Simulation summary

low-cristobalite SiO₂(101) carrying 4.9 single (Q³) SiOH groups per 100 Å², reaction O-SiHMe2* + H → O-SiMe2* + H2 (hydrogen abstraction by a radical; following O-H* + SiH2Me2 → O-SiHMe2* + H2; the grafted Si is bonded to one O of the surface), calculated in a cell of 1.63 square nanometers / HSE06-D3(BJ)//r2SCAN+rVV10 with a ωB97M-V cluster correction (remark: not checked against measurements) / reaction energy (from the separated reactants to the separated products): -0.35 eV / reaction energy (from the separated reactants to the adsorbed products, before desorption): -0.38 eV / desorption energy of the gaseous product: 0.03 eV